First-principles data

HSE06 predicts that Zn substituting for In (site 1 of 6) in In6N3PAs2 [P3m1] (1 in 18) has an energy of substitution of -0.01 eV.

LDA predicts that K2HgTe2 [No. 12] has a calculated Eg^dir of 1.452 eV.

SevenNet-l3i5 (machine-learned potential) gives Y6IrRhO14 [No. 5] a V/N of 13.4 Å3/atom.

SCAN+rVV10 predicts that Fe5Co3NiPd [No. 8] has a net magnetization of 2.17 μB per atom.

HSE06 predicts that the (010) surface of TaCo6Al5 [Cmmm] (18.3 Å film) has a net magnetization of 0.38 μB per atom.

PBEsol gives MnFe4PtNi4 [No. 99] a shear sound speed (polycrystalline) of 3.244 km s⁻¹ and a ΘD (elastic) of 478.5 K.

PET-MAD-S 1.6 (machine-learned potential) predicts that AcGaF6 [No. 166] (remark: without LO-TO splitting) has a highest Γ-point phonon frequency of 594 1/cm.

PBEsol predicts that Cu2Pd5 [No. 12] has a calculated band gap of 0.00 eV.